Computed values

The (10-11) surface of Y10Sn3Sb3 (P-62m) (ending in half a plane of YSn over Y) was studied in r2SCAN, where its mean tensile surface stress (τ11 + τ22)/2 equals 0.5 N/m.
The (111) surface of A15 Mo3Pt (Pm-3n) (ending in half a plane of Pt over 3 Mo) was studied in r2SCAN, where its mean tensile surface stress (τ11 + τ22)/2 equals 0.1 N/m.
The (10-1) surface of TeOF2 (P21) (ending in F over F, 2 Te and O) was studied in r2SCAN, where its mean tensile surface stress (τ11 + τ22)/2 equals 0.2 N/m.
BaAu2Sb2(100) (P21/m) (Sb-terminated, with BaAuSb beneath) was studied in r2SCAN+rVV10, where its mean tensile surface stress (τ11 + τ22)/2 equals 1.8 N/m.
Within r2SCAN, a (110) slab of FeSi2 (iron disilicide) (Cmce) (Si-terminated, with Si and Si beneath) is found to have a mean tensile surface stress (τ11 + τ22)/2 of 1.1 N/m.
Within r2SCAN, DyZn2(101) (Imma) (terminated by 2 Zn, with Dy beneath) is found to have a mean tensile surface stress (τ11 + τ22)/2 of 0.8 N/m.
The (001) surface of Rb2Ni(H2P2O7)2·2H2O (P-1) (ending in O over HO) was studied in r2SCAN+U, where its mean tensile surface stress (τ11 + τ22)/2 equals 0.4 N/m.
Within r2SCAN, the (001) surface of V4O7 (P-1) (ending in O over V) is found to have a mean tensile surface stress (τ11 + τ22)/2 of -2.2 N/m.
Within r2SCAN, Zr2CuSb3(001) (P-4m2) (Sb-terminated, with Zr beneath) is found to have a mean tensile surface stress (τ11 + τ22)/2 of 0.6 N/m.
The (101) surface of YNi2Si2 (I4/mmm) (ending in half a plane of Y over Ni) was studied in r2SCAN, where its mean tensile surface stress (τ11 + τ22)/2 equals 0.8 N/m.
orthorhombic dicobalt silicide(100) (Co-terminated, with Co and Si beneath) was studied in r2SCAN, where its mean tensile surface stress (τ11 + τ22)/2 equals -0.6 N/m.
Within r2SCAN, the (01-12) surface of Sc2Co3Ir (R-3m) (ending in half a plane of Co over Sc) is found to have a mean tensile surface stress (τ11 + τ22)/2 of 2.2 N/m.
TbIr4B4(100) (P42/n) (terminated by a half layer of Tb, with Ir beneath) was studied in r2SCAN, where its mean tensile surface stress (τ11 + τ22)/2 equals -0.2 N/m.
Within r2SCAN+U, Nb9MoO25(100) (C2) (terminated by a half layer of O, with NbO beneath) is found to have a mean tensile surface stress (τ11 + τ22)/2 of 1.7 N/m.
Sn3Te2S(001) (Immm) (Te-terminated, with Sn beneath) was studied in r2SCAN+rVV10, where its mean tensile surface stress (τ11 + τ22)/2 equals 0.5 N/m.
Within r2SCAN, the (100) surface of Fe3S (I-4) (ending in Fe over S and Fe) is found to have a mean tensile surface stress (τ11 + τ22)/2 of 1.2 N/m.
Within r2SCAN, CeRh2Ge2(101) (I4/mmm) (Ge-terminated, with Rh beneath) is found to have a mean tensile surface stress (τ11 + τ22)/2 of 1.7 N/m.
The (101) surface of Zr9Pt11 (I4/m) (ending in half a plane of Pt over Pt and Zr) was studied in r2SCAN, where its mean tensile surface stress (τ11 + τ22)/2 equals 1.5 N/m.
CrFe2Rh(101) (I4/mmm) (terminated by a half layer of Cr, with Fe beneath) was studied in r2SCAN, where its mean tensile surface stress (τ11 + τ22)/2 equals 1.5 N/m.
Within r2SCAN, NiPt2Ag(10-14) (R-3m) (NiPt2Ag-terminated, with NiPt2Ag beneath) is found to have a mean tensile surface stress (τ11 + τ22)/2 of 2.8 N/m.
The (110) surface of TaFeCoGa (F-43m) (ending in TaFeCoGa over TaFeCoGa) was studied in r2SCAN, where its mean tensile surface stress (τ11 + τ22)/2 equals 2.6 N/m.
Sc3P2(001) (Pnma) (terminated by a half layer of P, with Sc, Sc, P, Sc, Sc, P, Sc, Sc and 2 P beneath) was studied in r2SCAN, where its mean tensile surface stress (τ11 + τ22)/2 equals 0.6 N/m.
Within r2SCAN, Fe3Rh4Zn(0001) (R-3m) (terminated by a half layer of Zn, with Rh beneath) is found to have a mean tensile surface stress (τ11 + τ22)/2 of 1.6 N/m.
Within r2SCAN+rVV10, the (102) surface of Cd2TeS (I-42d) (ending in Cd over Cd2Te2S2) is found to have a mean tensile surface stress (τ11 + τ22)/2 of 0.2 N/m.